interstitial H in amorphous Ga-Zn-O with an Ga/Zn atomic ratio of 5/1, charge: -1, geometry: hydroxyl, O–Ga: 1.91 Å, O–Zn: 1.91 Å, H to next O: 1.81 Å; r2SCAN (remark: a learned potential made the glass; this method's wavenumbers just missed their lab check); ν_O-H (harmonic): 3478 cm^-1; oxygen–hydrogen bond length: 0.977 Å; Q_B(H): 0.61 e
interstitial H in amorphous In-Ga oxide (In:Ga = 1:2), charge +1, as a hydroxyl whose O is bonded to Ga at 1.87 Å, In at 2.17 Å, with the next O 1.58 Å from H; r2SCAN (remark: a learned potential made the glass; this method's wavenumbers just missed their lab check); ν_O-H (harmonic): 2762 cm^-1; oxygen–hydrogen bond length: 1.016 Å; Q_B(H): 0.63 e